DFT results

r2SCAN ΔSCF on r2SCAN+rVV10 geometries predicts that a C atom (in CH3O3S, which has no bond to the surface; bonded to 3 H and S) of reacted MeSO3H (split into CH3O3S (with no bond to the surface) and H (on N)) on TiN(111), with a full layer of NH in the places of the next N (coverage 1.08 per nm²) (remark: not checked against measurements; an idealized termination; other products may be lower) has an initial-state part of the C 1s shift (relative to C bonded to 3 H and S in gaseous MeSO3H, after adding the adsorbate-free surface's work function) of -2.57 eV.

r2SCAN ΔSCF predicts that C on Al's site next to Ge on Al's site in alpha-Al2O3 [R-3c] (charge 0, atom: C with 3 O at 1.50 to 1.51 Å and 1 Al at 2.10 Å, part of the defect) (remark: such values missed their lab check) has an initial-state contribution to the C 1s core-level shift relative to substitutional C on the Al site in charge state +1 of -4.34 eV.

r2SCAN ΔSCF on r2SCAN+rVV10 geometries gives a C atom (in C6H6, which has no bond to the surface; bonded to H and 2 C; one of 6 alike) of reacted (benzene)(1,3-cyclohexadiene)ruthenium (split into C6H8Ru (on O and Ru) and C6H6 (with no bond to the surface)) on Ru(0001)-(2×2) with 0.25 ML of O in hcp sites (coverage 0.99 per nm²) (remark: not checked against measurements; other products may be lower) an initial-state part of the C 1s shift (relative to C bonded to H, 2 C and Ru in gaseous Ru(C6H6)(chd), a mean over 6 such atoms, after adding the adsorbate-free surface's work function) of 0.84 eV.

r2SCAN ΔSCF on r2SCAN+rVV10 geometries predicts that a C atom (bonded to 3 H and Si; one of 2 alike) of intact adsorbed SiMe2(NMe2)2 on bare Cu(100) surface (coverage 0.99 per nm²) (remark: not checked against measurements) has an initial-state part of the C 1s shift (relative to C bonded to 3 H and Si in gaseous SiMe2(NMe2)2, after adding the adsorbate-free surface's work function) of 1.80 eV.